First-principles data

borosilicate glass with four B to 15 Si (modelled as Si30B8O72), reaction Si-O + H2 → Si-H + H-O of one molecule with one Si-O bond, at one 1.62 Å bond picked as typical, with the attacked Si bonded to 4 O, and the leaving O to 2 Si at an angle of 136° to the bond / transition-state theory on r2SCAN+rVV10 (remark: not checked against measurements; the glass is a bond-switching model; may be several orders of magnitude too high; no tunnelling or back reaction) / log₁₀ k (k in s⁻¹, from the reactant complex, 25 °C): -32.1 / base-10 logarithm of the per-bond reaction rate in s⁻¹ under equilibrium with the gas phase (p = 1 bar, T = 25 °C): -39.4
N in-diffusion at Ni/Si-terminated NiSi(010), b < a < c convention, N at 1.7 atoms/nm², from its ground-state adsorption site into its ground-state site within 2.15 Å / r2SCAN+rVV10 + harmonic transition-state theory on rescaled rev-vdW-DF2 geometries and vibrations (remark: not checked against measurements; a whole plane shifted sideways, so it may depend on the slab's size) / log10 k (k in s⁻¹) at 200 °C: -12.5 / log10 k (k in s⁻¹) at 300 °C: -8.0 / log10 k (k in s⁻¹) at 400 °C: -4.9
near-surface diffusion of B away from the bulk in Co/Si-terminated CoSi2(110), 1.2 B atoms/nm², from the most stable subsurface site within 2.15 Å of the surface to the most stable surface site / r2SCAN+rVV10 + harmonic transition-state theory on rescaled rev-vdW-DF2 geometries and vibrations (remark: not checked against measurements; a host atom moved far off its site) / log10 k (k in s⁻¹) at 200 °C: 9.0 / log10 k (k in s⁻¹) at 300 °C: 9.7 / log10 k (k in s⁻¹) at 400 °C: 10.2
Hf2Si2O5N2 glass, reaction Si-N + HCl → Si-Cl + H-N of one molecule with one Si-N bond, cleavage of one 1.7 Å bond selected for a low-lying TS, attacked Si coordinated to 3 O and 1 N, departing N to 2 Si and 2 Hf at 88°, 121° and 142° relative to the cleaved bond / transition-state theory on r2SCAN+rVV10 (remark: not checked against measurements; a learned potential made the glass; may be several orders of magnitude too high; the search is unsure in glasses with a metal; the highest of 2 saddles; includes the molecule's move from another atom, where it may react more easily; the attacked bond doesn't fully break; no tunnelling or back reaction) / log₁₀ k (k in s⁻¹, from the reactant complex, 25 °C): 4.0